Calculated properties

Ba₆Ag₃N (space group P2₁/c, #14); r2SCAN; calculated VBM–CBM gap 0.00 eV
C₉H₂₀Cl₂N₂O₅Pt (space group P1̄, #2); HSE06; calculated VBM–CBM gap 4.10 eV
SrMnSbF (space group P4/nmm); GW (G0W0@r2SCAN); calculated VBM–CBM gap 1.55 eV
VSn2 (space group P6222); r2SCAN; calculated VBM–CBM gap 0.00 eV
Cs₃KAu₂Bi₂ (space group Pm, #6); r2SCAN+rVV10; calculated VBM–CBM gap 1.11 eV
C₇H₃NO₄Pb (space group P2₁/c, #14); r2SCAN+rVV10; calculated VBM–CBM gap 3.09 eV
C₁₄H₂₀O₂ (space group P2₁/c, #14); HSE06; calculated VBM–CBM gap 2.97 eV
Cu₂O(PO₄) (space group Pnnm, #58); HSE06; calculated VBM–CBM gap 1.57 eV
Co₄MnSe₈ (space group F4̄3m, #216); HSE06; calculated VBM–CBM gap 0.00 eV
KLi₂PbF₈ (space group P1̄, #2); HSE06; calculated VBM–CBM gap 4.25 eV
Ba₂BiIrO₆ (space group Fm3̄m, #225); HSE06; calculated VBM–CBM gap 1.13 eV
TaCrSi4 (space group C2/m); r2SCAN; calculated VBM–CBM gap 0.00 eV
RbBeCmF₆ (space group P2₁/m, #11); HSE06; calculated VBM–CBM gap 7.55 eV
Gd3AlCrS7 (space group P1); HSE06; calculated VBM–CBM gap 1.85 eV
CoIn₂Se₄ (space group I4̄2m, #121); r2SCAN+rVV10; calculated VBM–CBM gap 1.35 eV
SrMo₆Se₈ (space group R3̄, #148); HSE06; calculated VBM–CBM gap 0.00 eV
Sn3Se2S2 (space group C2/m); GW (G0W0@r2SCAN); calculated VBM–CBM gap 1.20 eV
NdErO₂(CN₂) (space group P3m1, #156); r2SCAN (remark: 4f levels left out); calculated VBM–CBM gap 4.25 eV
fluorite-type TbH₂; r2SCAN (remark: 4f levels left out); calculated VBM–CBM gap 0.00 eV
tetragonal spinel Cu₂GeO₄; HSE06; calculated VBM–CBM gap 4.00 eV
C₈H₆N₃NaO₂ (space group C2/c, #15); HSE06; calculated VBM–CBM gap 4.06 eV
MnRh₂Zn (space group P4/mmm, #123); r2SCAN; calculated VBM–CBM gap 0.00 eV
CrFe₃Ni₁₂ (space group P4/mmm, #123); HSE06; calculated VBM–CBM gap 0.00 eV
FrLi(NH₂)₂ (space group P6₂22, #180); HSE06; calculated VBM–CBM gap 3.19 eV